Simulation summary

## BiCa2O6Ta [Pmm2, #25]
DFT-PBEsol results
remark: without LO-TO splitting
highest zone-center phonon frequency: 798 cm-1

## As2CdO6 [P-31m, #162], +2% equibiaxial strain in (0001)
DFT-PBEsol results
remark: without LO-TO splitting
highest zone-center phonon frequency: 707 cm-1

## AgH2NaO2 [Pm, #6]
MACE-MPA-0 (machine-learned potential) results
remark: doubtful: it relaxed to a cell whose proportions differ from the given one's by over 8%; without LO-TO splitting
highest zone-center phonon frequency: 3670 cm-1

## tetragonal C2La
DFT-PBEsol results
remark: without LO-TO splitting
highest zone-center phonon frequency: 1653 cm-1